Computed values

compound & method & remark & closest Fe-Fe contact distance [Å] \\
\hline
Σ9 (114)[1-10] symmetric tilt grain boundary in bcc Fe & r²SCAN & r2SCAN probably overstates its magnetism & 2.35 \\